{"formula": "rhenium technetium silicide (ReTc2Si)", "sg": "P4/mmm, #123", "case": "(110) surface plane", "xc": "DFT-r2SCAN", "surface energy σ [J/m^2]": 2.6}
{"formula": "iridium antimonide (Ir2Sb3)", "sg": "P6_3/mmc, #194", "case": "(0001) surface plane", "xc": "DFT-PBEsol", "surface energy σ [J/m^2]": 0.6}
{"formula": "potassium molybdenum fluoride (KMoF7)", "sg": "R3, #146", "case": "(11-20) surface plane", "xc": "r²SCAN+rVV10", "surface energy σ [J/m^2]": 0.2}
{"formula": "(10-14) SrLa2Si2S2 surface", "sg": "R-3m, #166", "xc": "DFT-r2SCAN", "surface energy σ [J/m^2]": 0.7}